Relaxed structures from a DFT study of N on P's site at the P core of the 30° Shockley partial in InP (F-43m)

They can include metastable forms and reference structures, such as a clean host or a free molecule. Learned potentials proposed many of the starting structures, and made any amorphous part.

The defect in the dipole's cell (In288NP287), relaxed in r2SCAN:
576
Lattice="22.3452 -20.4671 0.9988 21.172 20.4671 -0.9253 0 0 16.707" pbc="T T T"
P 13.006 9.785 -0.406
In 27.547 7.222 -0.255
P 27.514 9.78 -0.256
In 15.434 10.627 -0.275
In 29.908 10.65 -0.337
P 17.884 6.379 -0.228
P 25.14 6.374 -0.196
In 20.305 7.221 -0.192
P 20.281 9.776 -0.206
In 22.696 10.624 -0.201
P 15.47 13.19 -0.248
P 22.701 13.181 -0.16
In 17.894 14.041 -0.17
In 25.108 14.028 -0.196
In 25.212 3.818 -0.136
P 17.973 16.599 -0.074
P 25.126 16.583 -0.112
In 20.397 17.468 -0.052
In 22.929 0.411 0.022
In 15.822 0.434 0.056
In 27.996 -2.979 0.233
P 13.487 -0.505 0.182
In 13.573 -3.049 0.289
P 30.531 -7.227 0.39
P 32.979 -3.738 0.368
In 11.165 -6.534 0.51
In 32.951 -6.318 0.483
P 11.237 -4.01 0.516
P 8.737 -7.272 0.623
In 6.34 -3.032 0.72
In 35.421 -2.924 0.85
P 6.439 -0.474 0.886
In 4.107 0.474 1.035
P 42.981 -0.441 1.105
In 40.582 0.424 1.171
P 35.627 -0.392 1.282
P 4.426 3.006 1.251
In 6.884 3.81 1.314
P 6.931 6.371 1.427
N 10.014 -0.692 1.514
In 35.928 3.889 1.52
P 35.968 6.442 1.56
In 9.362 7.207 1.615
P 11.818 2.837 1.697
P 33.523 3.129 1.69
In 31.144 7.29 1.703
P 31.129 9.838 1.733
In 11.797 10.673 1.662
In 14.244 3.761 1.835
P 14.219 6.334 1.76
P 28.76 6.388 1.827
In 16.645 7.201 1.849
P 16.645 9.765 1.823
In 26.322 10.647 1.839
In 28.823 3.827 1.887
P 21.522 6.377 1.902
In 23.936 7.229 1.893
P 23.913 9.789 1.883
In 19.066 10.621 1.881
P 19.091 13.182 1.921
P 26.335 13.212 1.876
In 21.506 14.038 1.938
P 31.265 -0.451 1.977
P 19.172 2.972 1.951
P 26.423 2.97 1.956
In 21.588 3.821 1.967
P 21.573 16.598 2.033
In 23.984 17.462 2.007
P 24.168 -0.442 2.108
In 11.972 0.278 2.074
In 19.33 0.423 2.136
In 26.57 0.415 2.069
P 16.928 -0.433 2.192
P 19.538 -17.483 2.3
In 21.945 -16.621 2.252
P 22.009 -14.062 2.337
In 24.425 -13.213 2.342
In 21.995 -6.394 2.339
P 21.926 -3.838 2.263
In 17.099 -2.986 2.303
In 24.34 -2.993 2.269
In 33.512 0.662 2.333
In 17.2 -13.193 2.399
P 24.447 -10.653 2.372
P 17.202 -10.638 2.429
In 19.61 -9.795 2.377
In 26.869 -9.81 2.417
P 26.858 -7.25 2.384
P 19.583 -7.239 2.36
P 14.707 -3.851 2.42
P 29.233 -3.837 2.355
In 9.977 -2.859 2.382
In 31.654 -2.948 2.393
In 14.754 -6.404 2.453
In 29.28 -6.394 2.459
P 31.729 -10.685 2.56
In 12.371 -9.808 2.571
P 12.354 -7.255 2.619
P 34.166 -7.218 2.599
In 7.565 -6.376 2.713
In 8.023 0.316 2.705
In 36.601 -6.398 2.827
P 7.613 -3.803 2.758
P 36.664 -3.838 2.921
In 39.112 -3.007 3.02
P 2.991 -0.446 3.114
P 39.38 -0.458 3.24
In 0.601 0.436 3.168
In 36.987 0.377 3.352
P 8.19 2.845 3.351
P 37.102 2.962 3.573
In 10.605 3.725 3.742
P 10.589 6.304 3.722
In 34.772 7.275 3.666
In 32.379 3.988 3.805
P 32.343 6.518 3.795
In 13.004 7.208 3.829
P 13.007 9.782 3.769
In 29.924 10.672 3.828
P 17.877 6.364 3.949
In 27.554 7.241 3.915
P 27.525 9.799 3.918
In 15.432 10.634 3.9
P 15.458 13.198 3.928
P 15.497 2.959 3.962
P 30.034 2.969 3.963
In 17.931 3.805 4.021
In 25.212 3.822 4.036
P 25.149 6.38 3.977
In 20.298 7.216 3.984
P 20.285 9.775 3.968
In 22.701 10.632 3.973
P 22.722 13.193 4.013
In 17.883 14.04 4.011
In 25.133 14.054 3.977
In 30.121 0.389 4.105
P 22.808 2.969 4.062
P 17.95 16.598 4.115
P 25.212 16.616 4.06
In 20.372 17.463 4.129
P 27.729 -0.451 4.196
P 20.569 -0.439 4.207
In 15.572 0.413 4.202
In 22.965 0.417 4.187
P 23.142 -17.474 4.339
In 25.563 -16.614 4.345
In 20.716 -2.991 4.346
P 13.103 -0.449 4.314
In 18.322 -16.629 4.398
P 25.634 -14.058 4.435
In 20.798 -13.21 4.431
P 23.207 -7.244 4.436
P 18.315 -3.842 4.384
P 25.562 -3.847 4.377
In 27.983 -2.993 4.418
P 18.39 -14.065 4.475
In 28.061 -13.217 4.501
P 28.095 -10.654 4.516
P 20.813 -10.65 4.464
In 16.001 -9.799 4.529
In 23.228 -9.802 4.457
P 15.974 -7.248 4.524
In 18.377 -6.396 4.452
In 25.628 -6.403 4.461
P 32.994 -3.727 4.542
In 13.448 -2.988 4.476
P 13.599 -10.647 4.625
In 30.521 -9.796 4.629
P 30.535 -7.223 4.567
P 11.007 -3.692 4.63
In 11.093 -6.301 4.651
In 32.956 -6.311 4.658
P 8.729 -7.238 4.793
In 6.453 -2.978 4.901
In 35.462 -2.967 5.021
P 6.817 -0.432 4.952
In 4.346 0.419 5.122
In 33.598 0.655 5.132
P 42.895 -0.444 5.296
In 40.504 0.428 5.375
P 4.468 2.973 5.407
In 6.917 3.773 5.444
P 35.847 -0.468 5.486
P 6.947 6.347 5.57
In 35.954 3.899 5.679
P 35.975 6.45 5.744
In 9.369 7.199 5.782
In 11.797 10.673 5.837
P 11.841 2.884 5.926
P 33.566 3.107 5.862
P 14.229 6.359 5.944
In 31.136 7.304 5.899
P 31.123 9.85 5.909
In 14.267 3.795 6.035
In 28.811 3.832 6.029
P 28.754 6.393 5.998
In 16.656 7.215 6.025
P 16.651 9.777 5.996
In 26.308 10.62 6.016
P 19.173 2.971 6.122
P 26.413 2.97 6.129
In 21.589 3.815 6.14
P 21.52 6.371 6.076
In 23.933 7.217 6.065
P 23.9 9.774 6.059
In 19.073 10.626 6.054
P 19.1 13.185 6.091
P 26.299 13.175 6.06
In 21.515 14.044 6.106
P 31.47 -0.379 6.18
P 21.588 16.604 6.193
In 23.999 17.479 6.156
P 16.916 -0.434 6.253
P 24.139 -0.446 6.301
In 19.323 0.419 6.255
In 26.532 0.415 6.27
In 21.93 -16.617 6.431
In 17.084 -2.984 6.449
P 19.52 -17.48 6.477
P 22.003 -14.058 6.514
In 24.417 -13.201 6.519
P 24.448 -10.643 6.548
P 19.579 -7.237 6.546
In 21.991 -6.395 6.522
P 14.692 -3.853 6.53
P 21.92 -3.839 6.45
P 29.26 -3.815 6.529
In 24.334 -2.996 6.451
In 17.207 -13.188 6.577
P 17.201 -10.634 6.616
In 19.61 -9.793 6.559
In 26.872 -9.801 6.595
P 26.868 -7.239 6.56
In 14.747 -6.407 6.604
In 29.292 -6.378 6.635
In 31.683 -2.904 6.568
In 12.085 0.392 6.556
P 31.732 -10.692 6.732
In 12.366 -9.801 6.696
P 12.339 -7.245 6.681
P 34.164 -7.219 6.775
In 7.525 -6.444 6.907
In 9.93 -3.091 6.907
In 36.598 -6.401 7.017
P 7.531 -3.9 6.994
P 36.653 -3.843 7.128
In 39.093 -2.992 7.209
P 3.04 -0.426 7.182
In 7.69 0.436 7.223
In 0.636 0.433 7.275
P 39.323 -0.44 7.466
In 36.928 0.456 7.608
P 8.101 2.956 7.58
P 9.933 -0.629 7.755
P 37.103 3.013 7.763
In 34.756 7.295 7.841
In 10.567 3.743 7.944
P 10.578 6.322 7.906
P 13.008 9.792 7.946
In 32.365 3.907 7.953
P 32.35 6.463 7.959
In 12.998 7.22 8.009
In 29.905 10.644 8.012
P 15.549 2.975 8.142
P 29.997 3.003 8.127
P 17.892 6.387 8.125
In 27.545 7.216 8.097
P 20.284 9.781 8.147
P 27.511 9.773 8.097
In 15.437 10.633 8.078
P 15.472 13.195 8.104
In 30.176 0.454 8.21
P 22.8 2.964 8.241
In 17.961 3.835 8.197
In 25.209 3.814 8.216
P 25.137 6.37 8.156
In 20.311 7.225 8.161
In 22.698 10.627 8.151
P 22.701 13.184 8.192
In 17.897 14.045 8.182
In 25.107 14.035 8.157
P 25.137 16.59 8.241
P 27.78 -0.434 8.342
P 17.977 16.603 8.278
In 20.402 17.471 8.299
P 20.506 -0.432 8.384
In 15.847 0.44 8.384
In 22.918 0.41 8.371
P 23.153 -17.477 8.499
In 25.576 -16.62 8.495
In 20.689 -2.984 8.521
P 13.51 -0.476 8.492
In 18.335 -16.619 8.584
P 25.64 -14.062 8.595
In 20.802 -13.206 8.612
P 20.819 -10.647 8.642
In 23.233 -9.799 8.636
P 23.215 -7.241 8.612
In 18.355 -6.386 8.628
In 25.634 -6.396 8.636
P 18.279 -3.828 8.556
P 25.575 -3.839 8.551
In 13.542 -3.031 8.649
In 27.996 -2.979 8.586
P 18.394 -14.058 8.655
In 28.072 -13.237 8.655
P 28.098 -10.668 8.684
In 15.979 -9.788 8.706
P 15.945 -7.231 8.702
P 30.532 -7.23 8.743
P 32.98 -3.739 8.721
P 13.564 -10.61 8.798
In 30.521 -9.804 8.801
In 11.174 -6.56 8.84
In 32.952 -6.319 8.836
P 11.22 -4.045 8.846
P 8.735 -7.281 8.973
In 6.353 -3.006 9.09
In 35.422 -2.924 9.204
P 6.407 -0.443 9.23
In 4.074 0.466 9.354
P 42.99 -0.439 9.458
In 40.589 0.423 9.524
P 35.629 -0.392 9.638
P 4.416 3.002 9.599
In 6.865 3.833 9.653
P 6.927 6.389 9.771
In 35.927 3.894 9.873
P 35.965 6.448 9.913
P 9.982 -0.637 9.994
P 33.522 3.131 10.043
In 9.364 7.207 9.969
In 11.798 10.676 10.017
P 11.891 2.92 10.075
P 14.243 6.385 10.116
In 31.143 7.288 10.056
P 31.128 9.835 10.084
In 14.298 3.827 10.197
In 28.822 3.824 10.24
P 28.759 6.385 10.18
In 16.668 7.229 10.204
In 23.933 7.22 10.246
P 16.655 9.787 10.177
P 23.902 9.777 10.237
In 19.076 10.633 10.234
In 26.31 10.624 10.193
P 26.306 13.181 10.231
P 31.266 -0.45 10.33
P 19.174 2.974 10.307
P 26.421 2.968 10.309
In 21.588 3.818 10.321
P 21.52 6.374 10.257
P 19.096 13.192 10.274
In 21.511 14.045 10.291
In 26.565 0.413 10.422
P 21.578 16.604 10.386
In 23.991 17.47 10.358
P 16.924 -0.424 10.545
P 24.16 -0.442 10.458
In 12.247 0.409 10.512
In 19.328 0.424 10.488
In 21.947 -16.622 10.602
P 21.921 -3.836 10.612
In 24.336 -2.993 10.621
P 19.54 -17.483 10.652
P 22.012 -14.063 10.689
In 24.428 -13.214 10.692
P 24.449 -10.654 10.723
In 19.608 -9.793 10.73
P 26.859 -7.251 10.735
P 19.578 -7.236 10.71
In 21.991 -6.392 10.691
P 29.234 -3.837 10.708
In 17.091 -2.977 10.654
In 31.655 -2.948 10.746
In 33.513 0.663 10.686
In 17.199 -13.191 10.752
P 17.198 -10.636 10.78
In 26.871 -9.812 10.764
In 14.743 -6.397 10.806
In 29.281 -6.395 10.811
P 14.695 -3.84 10.769
In 9.967 -3.099 10.841
P 31.731 -10.684 10.913
In 12.369 -9.805 10.926
P 12.345 -7.252 10.975
P 34.168 -7.215 10.953
In 7.532 -6.436 11.07
P 7.564 -3.886 11.127
In 36.603 -6.395 11.181
In 7.842 0.428 11.163
P 36.667 -3.836 11.274
In 39.115 -3.005 11.373
P 3.009 -0.439 11.475
In 0.614 0.432 11.525
P 39.387 -0.456 11.596
In 36.992 0.378 11.706
P 8.137 2.931 11.726
P 37.103 2.964 11.924
In 34.769 7.279 12.022
In 10.592 3.722 12.104
P 10.585 6.308 12.08
P 32.342 6.519 12.15
P 13.007 9.788 12.125
In 32.379 3.989 12.159
In 13 7.214 12.187
In 29.925 10.658 12.184
P 15.515 2.967 12.324
P 30.033 2.969 12.316
P 17.883 6.372 12.304
P 25.148 6.377 12.332
In 20.303 7.22 12.34
In 27.553 7.235 12.27
P 20.286 9.779 12.323
P 27.523 9.791 12.272
In 15.433 10.638 12.256
In 22.701 10.632 12.329
P 15.46 13.202 12.283
In 25.128 14.052 12.334
P 22.807 2.968 12.417
In 17.943 3.814 12.381
In 25.211 3.82 12.39
P 22.719 13.192 12.368
In 17.885 14.043 12.365
P 25.206 16.615 12.418
P 27.727 -0.451 12.548
In 22.962 0.416 12.542
In 30.12 0.389 12.457
P 17.953 16.602 12.469
In 20.375 17.465 12.483
P 20.565 -0.438 12.564
In 15.632 0.422 12.603
P 23.14 -17.475 12.691
In 25.558 -16.614 12.694
P 18.314 -3.84 12.731
P 25.561 -3.848 12.728
In 20.715 -2.99 12.698
In 18.325 -16.629 12.75
P 18.391 -14.065 12.827
P 25.634 -14.057 12.787
In 20.8 -13.211 12.783
P 20.814 -10.65 12.815
In 23.229 -9.803 12.809
P 23.207 -7.244 12.787
In 18.374 -6.394 12.803
In 25.628 -6.405 12.813
In 13.462 -2.969 12.835
In 27.982 -2.993 12.77
P 13.184 -0.422 12.764
In 28.057 -13.208 12.85
P 28.095 -10.646 12.868
In 15.999 -9.798 12.881
P 15.971 -7.247 12.873
P 30.536 -7.22 12.919
P 32.995 -3.726 12.895
P 13.594 -10.641 12.983
In 30.522 -9.793 12.98
In 11.105 -6.33 13.043
In 32.957 -6.309 13.012
P 8.734 -7.256 13.148
P 11.04 -3.733 13.073
In 6.453 -3.003 13.264
In 35.464 -2.966 13.374
P 6.805 -0.446 13.381
In 4.345 0.421 13.513
In 33.598 0.655 13.484
P 42.91 -0.443 13.657
In 40.514 0.427 13.731
P 35.848 -0.467 13.838
P 4.453 2.979 13.764
In 6.884 3.819 13.807
P 6.936 6.38 13.934
In 35.955 3.899 14.031
P 35.976 6.449 14.095
In 9.365 7.211 14.134
P 33.567 3.107 14.216
In 11.797 10.676 14.192
P 11.819 2.861 14.286
P 14.222 6.349 14.297
In 31.137 7.303 14.256
P 31.125 9.848 14.269
In 14.249 3.779 14.383
In 28.811 3.832 14.383
P 21.521 6.372 14.433
P 28.755 6.393 14.354
In 16.649 7.21 14.378
In 23.933 7.218 14.42
P 16.647 9.772 14.35
P 23.901 9.774 14.413
In 19.07 10.623 14.409
In 26.31 10.62 14.369
P 19.098 13.184 14.446
P 26.303 13.175 14.413
P 31.47 -0.379 14.532
P 19.177 2.971 14.482
P 26.414 2.97 14.484
In 21.592 3.816 14.497
In 21.514 14.043 14.462
P 21.584 16.603 14.549
In 23.994 17.479 14.512
In 19.339 0.42 14.627
In 26.533 0.415 14.623
P 16.939 -0.439 14.651
P 24.141 -0.447 14.654
P 19.522 -17.48 14.831
In 21.932 -16.618 14.786
P 21.921 -3.84 14.801
In 17.101 -2.99 14.809
In 24.335 -2.997 14.803
P 22.005 -14.059 14.867
In 17.208 -13.189 14.929
In 24.419 -13.202 14.873
P 24.449 -10.644 14.901
In 19.611 -9.794 14.91
P 19.58 -7.238 14.896
P 26.868 -7.239 14.914
In 21.993 -6.395 14.873
P 14.713 -3.862 14.878
P 29.26 -3.813 14.881
In 31.684 -2.904 14.921
P 17.203 -10.635 14.966
In 26.872 -9.801 14.95
In 14.756 -6.413 14.961
In 29.292 -6.376 14.988
In 12.028 0.371 15
P 31.73 -10.682 15.086
In 12.368 -9.803 15.065
P 12.348 -7.248 15.072
P 34.164 -7.217 15.13
In 7.532 -6.45 15.255
P 7.549 -3.907 15.349
In 9.929 -3.019 15.321
In 36.599 -6.4 15.372
P 36.653 -3.842 15.482
In 39.093 -2.992 15.563
P 3.056 -0.428 15.572
In 0.647 0.432 15.644
In 7.747 0.435 15.629
P 39.323 -0.44 15.818
P 8.085 2.968 15.921
In 36.928 0.455 15.96
P 37.104 3.011 16.116
In 34.759 7.288 16.196
In 10.541 3.754 16.286
In 32.365 3.905 16.307
P 10.571 6.329 16.256
P 32.352 6.461 16.315
P 9.923 -0.634 16.44
In 12.994 7.211 16.364
P 15.535 2.963 16.493
P 29.998 3.003 16.482
In 30.177 0.454 16.563
P 22.805 2.965 16.597
In 17.95 3.827 16.552
P 20.522 -0.435 16.748
P 27.781 -0.434 16.695
P 23.152 -17.477 16.858
In 18.336 -16.619 16.937
In 25.574 -16.619 16.855
P 18.291 -3.835 16.915
P 25.576 -3.839 16.905
In 20.698 -2.987 16.877
P 18.395 -14.058 17.008
P 25.638 -14.061 16.954
In 20.802 -13.207 16.964
In 28.068 -13.232 17.025
P 28.096 -10.664 17.046
P 20.82 -10.648 16.994
In 23.233 -9.799 16.989
P 23.216 -7.241 16.965
In 18.363 -6.392 16.983
In 25.635 -6.396 16.99
In 15.985 -9.794 17.06
P 15.954 -7.238 17.056
P 13.571 -10.62 17.157
In 30.519 -9.8 17.157
